Simulation summary

- double perovskite IrLa2NaO6: vdW-DF2 maximum local spin moment 1.064 μB
- KMnCl3 (I4/mcm): OFR2 maximum local spin moment 4.365 μB; vs measured: KMnCl3 (orthorhombic, Pnma): ordered moment = 3.78 μB (for Mn, 1.4 K)